reaction Ru(cymene)(tmm)* → Ru(cyclo[C(C(CH3)2)CHCHC(CH3)CHCH])(tmm)* + H* on Ru(0001) precovered with 5.0 O per nm², 1.59 nm² cell, cymene: p-cymene, tmm: trimethylenemethane | rev-vdW-DF2 (remark: this method missed its lab check on clean surfaces' barriers) | barrier height from the adsorbed reactant to the transition state 0.56 eV | transition-state energy relative to that on the clean surface, both referenced to the gas phase 0.63 eV
tetragonal (P42/nmc) ZrO2:Sc with Sc at a cation-site fraction of 12.5% and compensating V_O at an O-site fraction of 3.12%, clamped to the polar phase's (001) plane at +2% biaxial strain, in its own lowest orientation, one quasi-random Zr28Sc4O62 cell | r²SCAN+rVV10 (remark: this method missed its lab check; the tetragonal cell is distorted, and is tetragonal only on average) | average low-frequency dielectric constant at constant strain 18.3 | ε⊥ at constant strain (4-fold axis in-plane) 19.5 | lowest eigenvalue of the clamped static dielectric tensor 15.2 | intermediate principal static κ at fixed strain 19.8 | maximum principal static dielectric constant, strain-clamped 20.0
orthorhombic titanium disilicide (Fddd), cleavage along the (111) plane, C54 structure, axes b < a < c, cut between atomic planes 0.93 Å apart, with Si outermost on both sides | DFT-r2SCAN (remark: r2SCAN probably overstates the clean faces' magnetism) | normal traction Tn at rigid opening δ = 0.15 Å 15.4 GPa | normal traction Tn at rigid opening δ = 0.3 Å 24.2 GPa | normal traction Tn at rigid opening δ = 0.45 Å 28.2 GPa | normal traction Tn at rigid opening δ = 0.6 Å 29.1 GPa | normal traction Tn at rigid opening δ = 0.8 Å 27.6 GPa | normal traction Tn at rigid opening δ = 1.05 Å 23.5 GPa
a regular Si-Si bond with added H near the interface of SiO2 on relaxed Si0.5Ge0.5(001), 0.7 Å into the Si0.5Ge0.5 from interface 2 | DFT-HSE06 (remark: one site in one model; the passivant doesn't stay bonded at the defect; this method missed its lab check) | (+1/-1) charge transition level above the VBM of Si0.5Ge0.5 0.53 eV
TaC (Fm-3m), interstitial Br, Br takes a site of C and pushes that atom out, under 1 bar each of HBr and H2, if no compound forms | PBEsol on rescaled r²SCAN geometries (remark: not checked against measurements; the small cell strains the interstitial, raising its energy) | log₁₀ solubility of Br (Br/host atomic ratio) at 100 °C -152.2 | log₁₀ solubility of Br (Br/host atomic ratio) at 400 °C -86.5 | log₁₀ solubility of Br (Br/host atomic ratio) at 800 °C -56.0
AlN(0001), with three F for every four top Al atoms, recoil ejection of N from the surface, kick along the outward normal to the N atom, which has 4 N-Al bonds to the surface and lies 2.23 Å below the highest atom, 1.00 nm² cell at 0 K | HSE06 on r²SCAN geometries (remark: not checked against measurements) | neutral N removal energy at frozen geometry 10.94 eV
amorphous InGaZnO_x (In/Ga/Zn molar ratio 10/1/1), O atom (bonded to 3 In and 1 Zn; 3.94 Å from the defect) at interstitial H (charge -1; as H on metal; nearest metals In at 1.8 Å, In at 2.6 Å, In at 2.9 Å, In at 3.0 Å and In at 3.1 Å) | LAK on r²SCAN geometries (remark: such values missed their lab check; a learned potential made the glass; the structure isn't a minimum in HSE06; usually not the lowest form at this charge) | NQCC C_Q for ¹⁷O -0.97 MHz
monoclinic hafnium oxide (P2_1/c), pair made of a Ta atom occupying a Hf lattice site and a Sr atom occupying a Hf lattice site (Ta(Hf)–Sr(Hf)), charge -2, spin 1/2, about C1 symmetry, nucleus: Hf with 7 O at 2.04 to 2.25 Å, 3.54 Å from the atom with the most spin | DD-PBE0 on HSE06 geometries (remark: hardly checked against measurements for such a metal; the isotropic part lacks core polarization) | A_iso(¹⁷⁷Hf) 6.36 MHz | axial part (A∥ − A_iso)/2 of the ¹⁷⁷Hf hyperfine tensor -0.25 MHz
Na interstitial near the SiO2/Si3N4 interface, 4.4 Å into the amorphous Si3N4 from interface 2, bonded to 4 N at charge +1, bonded to 4 N at charge -1 | DFT-HSE06 (remark: one site in one model; this method missed its lab check) | effective correlation energy U for defect charge q = 0 -1.24 eV
cubic yttrium oxide (Ia-3), Mn dopant on an Y site, Y site, CN = 6 (O), d_avg = 2.28 Å, M = 4 μB (q = +2), 3 μB (q = +1) | DD-r²SCAN (remark: the same atoms are lower as another defect; from an extrapolated curve; such values missed their lab check) | reorganization energy in charge state +2, from the optimized geometry of charge state +1 1.22 eV | Huang–Rhys factor in charge state +2, starting from the geometry of charge state +1 33
the aqueous equilibrium [Co(H3SiO4)(H2O)5]²⁺ ⇌ [Co(H3SiO4)(OH)(H2O)4]⁺ + H⁺, ligand, in any protonation state: silicate | PBE0-D3(BJ)/SMD//B3LYP-D4 with 12 explicit outer waters (remark: the same calculation in ωB97M-V/SMD missed its lab check; the method's mean absolute error on like measurements is 2.2 log units) | ionisation constant pKa at 25 °C 3.7
β-silicon nitride (P6_3/m), Pd atom occupying a Si lattice site (Pd(Si)), charge -2, spin 1, about Cs symmetry | PBEsol on HSE06 geometries | spin population summed over all N atoms 0.80 electrons | spin population summed over all Pd atoms 1.09 electrons | spin population summed over all Si atoms 0.11 electrons